DFT results

crystal  space group  functional  mean atomic volume [Å³ per atom]
La9BiP6S2  P2/m, no. 10  r2SCAN meta-GGA  28.2